At the vdW-DF-cx level, the (11-20) surface of InAlO3 (R3c) (7.7 Å film) (remark: doubtful: it includes the strain energy of another functional's geometry) shows a surface energy of 1.65 J/m².

According to PET-OMAD-S (machine-learned potential), the (010) face of Cd₂ZnSSe₂ (Cm, monoclinic) (t_film = 8.4 Å) has a surface energy of 0.36 J/m².

According to MACE-MPA-0 (machine-learned potential), the (110) face of NbRu₂Al (P4/mmm, tetragonal) (t_film = 4.4 Å) has a surface energy of 2.06 J/m².

At the PBE level, the (110) face of rock-salt YN (t_film = 6.9 Å) shows a surface energy of 1.98 J/m².

According to PBEsol, the (010) surface of Hg2ZnSTe2 (Imm2) (8.8 Å film) has a surface energy of 0.21 J/m².

At the PBEsol+D3(BJ) level, the (11-20) surface of InAl2NP2 (P3m1) (3.7 Å film) (remark: doubtful: it includes the strain energy of another functional's geometry) shows a surface energy of 0.57 J/m².

At the optB86b-vdW level, the (001) face of LaGa₂ (Imma, orthorhombic) (t_film = 4.2 Å) (remark: doubtful: it includes the strain energy of another functional's geometry) shows a surface energy of 1.28 J/m².

At the PBEsol level, the (001) face of body-centered cubic Nb (t_film = 13.2 Å) (remark: doubtful: it includes the strain energy of another functional's geometry) shows a surface energy of 2.53 J/m². In experiments on Nb (Im-3m), the mean surface energy is 2.1 J/m² (high temperature, near melting point).

At the PBE level, the (010) surface of Pd2SiGe (Pmc21) (6.2 Å film) (remark: doubtful: it includes the strain energy of another functional's geometry) shows a surface energy of 1.39 J/m².

According to PET-OMAD-S (machine-learned potential), the (100) face of WGeSi (I4mm, tetragonal) (t_film = 6.6 Å) has a surface energy of 2.47 J/m².

According to EAM (force field), the (101) face of TiMo₅ (P4/mmm, tetragonal) (t_film = 9.0 Å) has a surface energy of 2.32 J/m².

At the r2SCAN level, the (001) face of simple cubic Ge (Pm-3m, cubic) (t_film = 8.1 Å) shows a surface energy of 0.50 J/m². Experimentally, Ge (Fd-3m) has a surface energy of 1.06 J/m² ({111} implied).